Computed values

| Compound | System | Method | Remark | E_seg relative to a substitutional site in bulk Cu (negative if bound) [eV] |
|---|---|---|---|---|
| fcc Cu Σ13 (320)[001] symmetric tilt grain boundary containing Zr | one solute per 0.69 nm² of GB, occupying the most loosely packed Cu site | r²SCAN | this method missed its lab check | -1.29 |